Simulation summary

m-hafnia, vacancy–fluorine complex (V(O)–F(O)), charge 0, spin 1/2, on the O site with 4 Hf at a mean 2.20 Å and the O site with 3 Hf at a mean 2.08 Å, about C1 symmetry, nucleus: Hf with 6 O at 2.03 to 2.28 Å, 3.28 Å from the atom with the most spin | r2SCAN on HSE06 geometries (remark: hardly checked against measurements for such a metal; the orbital term is left out, and may be large; the isotropic part lacks core polarization) | A_iso(¹⁷⁷Hf): -9.04 MHz | dipolar ¹⁷⁷Hf hyperfine coupling constant T (A∥ = a_iso + 2T): -2.59 MHz